DFT results

DFT (r2SCAN) predicts that Ru2GeAl (P4/mmm, no. 123) (at the lattice parameters of Ru2GeSn) has a basal-plane resistivity scaling figure of merit (ρ_0λ) of 9.036 10⁻¹⁶ Ω m² and an out-of-plane (c-axis) ρλ product of 10.51 10⁻¹⁶ Ω m².

DFT (r2SCAN) gives NiCu2Zn (P4/mmm, no. 123) a basal-plane resistivity scaling figure of merit (ρ_0λ) of 9.510 10⁻¹⁶ Ω m² and an out-of-plane (c-axis) ρλ product of 18.77 10⁻¹⁶ Ω m².

SOGGA gives LaScS2 (R-3m, no. 166) a basal-plane resistivity scaling figure of merit (ρ_0λ) of 13.74 10⁻¹⁶ Ω m² and an out-of-plane (c-axis) ρλ product of 11.50 10⁻¹⁶ Ω m².

DFT (r2SCAN) predicts that hexagonal close-packed Zn (relaxed from Cmcm) has a basal-plane resistivity scaling figure of merit (ρ_0λ) of 10.29 10⁻¹⁶ Ω m², an out-of-plane (c-axis) ρλ product of 7.657 10⁻¹⁶ Ω m² and an energy with respect to the hexagonal close-packed structure of 0.00 meV per atom.

DFT-PBEsol predicts that HfTiZrPd (P4mm, no. 99) has a basal-plane resistivity scaling figure of merit (ρ_0λ) of 10.81 10⁻¹⁶ Ω m², a Hill-averaged Poisson ratio of 0.327, a longitudinal wave velocity of the polycrystalline aggregate of 4.543 km/s, a transverse elastic wave velocity in the polycrystal of 2.301 km/s and a Debye temperature from elastic constants of 290.9 K.

DFT-PBEsol predicts that IrNiGe (P4/nmm, no. 129) has a basal-plane resistivity scaling figure of merit (ρ_0λ) of 11.70 10⁻¹⁶ Ω m², an out-of-plane (c-axis) ρλ product of 9.070 10⁻¹⁶ Ω m² and a Hill-averaged Poisson ratio of 0.434.

DFT-PBEsol predicts that CaRh2GaSi (I4mm, no. 107) has a basal-plane resistivity scaling figure of merit (ρ_0λ) of 16.32 10⁻¹⁶ Ω m², an out-of-plane (c-axis) ρλ product of 11.01 10⁻¹⁶ Ω m², a Hill-averaged Poisson ratio of 0.285, a longitudinal wave velocity of the polycrystalline aggregate of 5.395 km/s, a transverse elastic wave velocity in the polycrystal of 2.959 km/s and a Debye temperature from elastic constants of 381.4 K.

DFT (r2SCAN) gives SrMgNiGa (R3m, no. 160) a basal-plane resistivity scaling figure of merit (ρ_0λ) of 12.03 10⁻¹⁶ Ω m² and an out-of-plane (c-axis) ρλ product of 46.77 10⁻¹⁶ Ω m².

DFT-PBEsol predicts that HfCu2Zn (P4/mmm, no. 123) has a basal-plane resistivity scaling figure of merit (ρ_0λ) of 8.714 10⁻¹⁶ Ω m², an out-of-plane (c-axis) ρλ product of 5.529 10⁻¹⁶ Ω m², a Hill-averaged Poisson ratio of 0.356, a longitudinal wave velocity of the polycrystalline aggregate of 4.244 km/s, a transverse elastic wave velocity in the polycrystal of 2.004 km/s and a Debye temperature from elastic constants of 273.9 K.

DFT (r2SCAN) predicts that MgTaRh2 (P4/mmm, no. 123) (at the lattice parameters of MgWRh2) has a basal-plane resistivity scaling figure of merit (ρ_0λ) of 6.658 10⁻¹⁶ Ω m² and an out-of-plane (c-axis) ρλ product of 6.086 10⁻¹⁶ Ω m².

DFT (r2SCAN) gives Zr2AgAl (I4/mmm, no. 139) (at the lattice parameters of Zr2ZnAl) a basal-plane resistivity scaling figure of merit (ρ_0λ) of 9.551 10⁻¹⁶ Ω m².

DFT-PBEsol gives RuRh2 (I4/mmm, no. 139) a basal-plane resistivity scaling figure of merit (ρ_0λ) of 4.005 10⁻¹⁶ Ω m² and an out-of-plane (c-axis) ρλ product of 6.687 10⁻¹⁶ Ω m².